Crystal; Symmetry; Case; Functional; Remark; Result
trigonal Al2InScN4; P3m1; biaxial ε_∥ = -2%, (10-10) plane; GGA-PBEsol; -; ε(0) 11.2
rhombohedral HgPbTe2; R3m; biaxial ε_∥ = +3.6%, (0001) plane; PBE+D3(BJ); -; "m_h* (harmonic average over directions) 0.393 m_e; E_strain 14.24 meV per atom; mean in-plane stress (negative in compression) 1.641 GPa"
monoclinic Hg2Mg2Se3Te; Pm; -; HSEsol; -; calculated E_g 0.91 eV
orthorhombic NiCo2Si6; Immm; -; RPBE; doubtful: it includes the strain energy of another functional's geometry; formation energy from the elements -0.37 eV per atom
orthorhombic Cd3Hg3STe5; Pmmm; -; MACE-MPA-0 (machine-learned potential); without LO-TO splitting; top zone-centre optical mode 150 cm-1
trigonal InBNSb; P3m1; biaxial ε_∥ = +2.4%, (0001) plane; LDA; -; "mean density of states in a window of roughly ±0.2 eV centred on E_F 0.130 states/eV per atom; E_strain 13.17 meV per atom; mean in-plane stress (negative in compression) 5.306 GPa"
InGa3AlP5; R3m; +2.25% biaxial strain in the (0001) plane; GGA-PBEsol; -; CBM effective mass 0.16 m_e
trigonal Ga2InScS6; P-3m1; -; SevenNet-l3i5 (machine-learned potential); -; "elastic tensor component C44 35.06 GPa; Poisson's ratio (Voigt–Reuss–Hill average) 0.367; longitudinal wave speed c_L in a polycrystal 5.200 km s⁻¹; v_t (polycrystal) 2.380 km s⁻¹; Debye temperature from elastic wave velocities 287.8 K"